According to rev-vdW-DF2, benzaldehyde adsorbed on bare Ru(0001) (coverage 0.99 per nm², intact) (remark: the same calculation in r2SCAN+rVV10 missed its lab check) has an electronic adsorption energy ΔE_ads, exothermic negative of -3.41 eV. At the RPA@PBEsol//r2SCAN+rVV10 level, AlCl3 adsorbed on an amorphous SiO2 surface carrying 4.1 F per nm² (coverage 0.69 per nm², intact) (remark: not checked against measurements; one small patch, and a learned potential made the glass; counts from the monomer, though the vapour can be largely dimers; the surface is metastable, as it has a lower form) shows an electronic adsorption energy ΔE_ads, exothermic negative of -0.70 eV. At the rev-vdW-DF2//r2SCAN+rVV10 level, C2H6 adsorbed on Si(111), with one H on each top Si atom (coverage 0.87 per nm², intact) (remark: not checked against measurements) shows an electronic adsorption energy ΔE_ads, exothermic negative of -0.16 eV. At the vdW-DF2 level, PH3 adsorbed on TiN(111), with a full layer of O in the places of the next N, and H on one O in three (coverage 1.08 per nm², intact) (remark: not checked against measurements; an idealized termination) shows an electronic adsorption energy ΔE_ads, exothermic negative of -0.33 eV. According to r2SCAN+rVV10//rev-vdW-DF2, adsorbed AlH3(N(CH3)3) on RhAl(110) with Al/Rh termination (remark: the same calculation in rev-vdW-DF2 missed its lab check) has an adsorbate binding energy (negative = attractive) of -3.62 eV and a formation energy relative to Al(s), CH4(g), NH3(g) and H2(g) of -0.70 eV. At the ωB97M-V//r2SCAN+rVV10 level, HfCl4 on the bare (110) surface of rutile TiO2 (coverage 0.87 per nm², intact) (remark: not checked against measurements; depends on the slab's thickness; at best metastable, as a reacted form is lower in r2SCAN+rVV10) shows an electronic adsorption energy ΔE_ads, exothermic negative of -2.36 eV. According to r2SCAN+rVV10, Hf(OiPr)4 adsorbed on 4H-SiC(0001), with one OH on each top Si atom (coverage 0.56 per nm², intact) (remark: not checked against measurements; an idealized termination; counts from the monomer, though the vapour can be largely dimers) has an electronic adsorption energy ΔE_ads, exothermic negative of -1.36 eV. According to rev-vdW-DF2//r2SCAN+rVV10, Hf(OiPr)4 adsorbed on amorphous HfO2 with 6.7 OH per nm² (coverage 0.42 per nm², intact) (remark: not checked against measurements; one small patch, and a learned potential made the glass; counts from the monomer, though the vapour can be largely dimers) has an electronic adsorption energy ΔE_ads, exothermic negative of -2.82 eV. According to HSE06-D3//r2SCAN+rVV10, fluorinated α-Al2O3(0001) (15.3 bridging F/nm²) with adsorbed CH2 (coverage 0.73 per nm², intact) (remark: not checked against measurements; at best metastable, as a reacted form is lower in r2SCAN+rVV10; a bond of the surface opens) has an electronic adsorption energy ΔE_ads, exothermic negative of -0.32 eV. At the RPBE-D3//r2SCAN+rVV10 level, HfBr4 adsorbed on amorphous Si2N2O with 1.7 NH2, 3.4 OH and 3.4 NH per nm² (coverage 0.85 per nm², intact) (remark: not checked against measurements; one small patch, and a learned potential made the glass; the surface is metastable, as it has a lower form) shows an electronic adsorption energy ΔE_ads, exothermic negative of -1.43 eV. According to r2SCAN+rVV10, BF3 adsorbed on β-Si3N4(0001) with 6.0 NH2 and 6.0 NH per nm² (coverage 0.67 per nm², intact) (remark: not checked against measurements) has an electronic adsorption energy ΔE_ads, exothermic negative of -1.49 eV. According to RPBE-D3//r2SCAN+rVV10, O2 adsorbed on a free monolayer of WSe2 (coverage 0.66 per nm², intact) (remark: not checked against measurements) has an electronic adsorption energy ΔE_ads, exothermic negative of -0.10 eV. At the r2SCAN+rVV10//rev-vdW-DF2 level, surface-bound HI on PtSi (011) in the b < a < c axis setting, Si-terminated (remark: the same calculation in rev-vdW-DF2 missed its lab check; some starts fell apart, so it may be short-lived) shows an adsorbate binding energy (negative = attractive) of -0.31 eV. According to rev-vdW-DF2, methanol on clean Ir(111) (coverage 0.98 per nm², intact) (remark: the same calculation in r2SCAN+rVV10 missed its lab check) has an electronic adsorption energy ΔE_ads, exothermic negative of -0.68 eV. At the rev-vdW-DF2 level, SiH3 adsorbed on bare NiSi(010), in the setting Pnma, whose b is the shortest axis (coverage 0.89 per nm², intact) (remark: not checked against measurements; may include a relaxation of the slab itself; the thin slab distorts; the surface is metastable, as it has a lower form; at best metastable, as a reacted form is lower in r2SCAN+rVV10) shows an electronic adsorption energy ΔE_ads, exothermic negative of -2.53 eV. According to HSE06-D3//r2SCAN+rVV10, HBr adsorbed on bare wurtzite ZnO(10-10) (coverage 0.75 per nm², intact) (remark: not checked against measurements; at best metastable, as a reacted form is lower in r2SCAN+rVV10) has an electronic adsorption energy ΔE_ads, exothermic negative of -0.63 eV. At the r2SCAN+rVV10//rev-vdW-DF2 level, NH3 on F/Mo(321) at an F precoverage of 7.2 atoms/nm² (1.11 nm² cell) (remark: the same calculation in rev-vdW-DF2 missed its lab check on clean surfaces) shows an adsorbate binding energy (negative = attractive) of -1.43 eV and a coverage-induced change in adsorption energy from the clean surface (positive if weaker) of -0.14 eV. At the HSE06-D3//r2SCAN+rVV10 level, HfCl4/fluorinated rutile-SnO2(110) (F_t 4.7 nm⁻², F_br 4.7 nm⁻²) (coverage 0.78 per nm², intact) (remark: not checked against measurements; partly dissociated, with a bond stretched by over 18%; depends on the slab's thickness; a bond of the surface opens) shows an electronic adsorption energy ΔE_ads, exothermic negative of -1.44 eV. At the r2SCAN+rVV10 level, ZrCp(NMe2)3 adsorbed on bare Co(0001) (coverage 0.68 per nm², intact) (remark: this method missed its lab check) shows an electronic adsorption energy ΔE_ads, exothermic negative of -2.52 eV. At the r2SCAN+rVV10 level, Si0.5Ge0.5(100)-(2×1) with H-capped dimers (one H per dimer atom) and adsorbed O2 (coverage 0.82 per nm², intact) (remark: not checked against measurements; one random arrangement of the alloy; at best metastable, as a reacted form is lower in r2SCAN+rVV10; a bond of the surface opens) shows an electronic adsorption energy ΔE_ads, exothermic negative of -0.20 eV. According to rev-vdW-DF2, Co(acac)2 adsorbed on Co/Si-terminated CoSi2(110) (acac: acetylacetonate) (remark: this method missed its lab check) has an adsorbate binding energy (negative = attractive) of -3.08 eV and a formation energy relative to Co(s), CH4(g), H2O(g) and H2(g) of 8.30 eV. At the r2SCAN+rVV10 level, H2O adsorbed on the clean GaP(110) surface (coverage 0.80 per nm², intact) (remark: this method missed its lab check) shows an electronic adsorption energy ΔE_ads, exothermic negative of -1.09 eV. At the rev-vdW-DF2 level, WOCl adsorbed on W(110) (remark: this method missed its lab check) shows an adsorbate binding energy (negative = attractive) of -6.66 eV and a formation energy relative to W(s), HCl(g), H2O(g) and H2(g) of -2.59 eV. According to r2SCAN+rVV10, HfCp(NMe2)3 adsorbed on AlN(0001), with NH2 on three in four of the top Al atoms and NH3 on the rest (coverage 1.00 per nm², intact) (remark: not checked against measurements; the slab has an unscreened polarization field) has an electronic adsorption energy ΔE_ads, exothermic negative of -0.80 eV. At the RPBE//rev-vdW-DF2 level, adsorbed HN(CH3)2 on the Si termination of C49-TiSi2(021) (indexed with a < c < b) (remark: the same calculation in rev-vdW-DF2 missed its lab check) shows an adsorbate binding energy (negative = attractive) of -0.46 eV and a reaction energy to form it from the gases CH4, NH3 and H2 of 1.73 eV. According to RPBE//rev-vdW-DF2, NbBr4 on Si-terminated NbSi2(10-12) (remark: the same calculation in rev-vdW-DF2 missed its lab check) has an adsorbate binding energy (negative = attractive) of -1.64 eV and a formation energy (reference species: Nb(s), HBr(g), H2(g)) of -4.36 eV. At the vdW-DF2 level, SiMe3(NMe2) adsorbed on bare RuAl(110) (coverage 1.00 per nm², intact) (remark: the same calculation in r2SCAN+rVV10 missed its lab check) shows an electronic adsorption energy ΔE_ads, exothermic negative of -0.68 eV. At the optB88-vdW//rev-vdW-DF2 level, CH3I(ads) on Ni(111) (remark: the same calculation in rev-vdW-DF2 missed its lab check) shows an adsorbate binding energy (negative = attractive) of -0.96 eV and a reaction energy to form it from the gases CH4, HI and H2 of -0.33 eV. According to rev-vdW-DF2//r2SCAN+rVV10, GeH4 adsorbed at the fluorinated (-111) face of monoclinic ZrO2, 18.0 F per square nanometre (coverage 0.75 per nm², intact) (remark: not checked against measurements; the surface is metastable, as it has a lower form) has an electronic adsorption energy ΔE_ads, exothermic negative of -0.23 eV. At the r2SCAN+rVV10//rev-vdW-DF2 level, Hacac adsorbed on Si-terminated IrSi(011) (axes b < a < c) (Hacac: acetylacetone (enol)) (remark: the same calculation in rev-vdW-DF2 missed its lab check) shows an adsorbate binding energy (negative = attractive) of -2.14 eV and a reaction energy to form it from the gases CH4, H2O and H2 of 3.88 eV.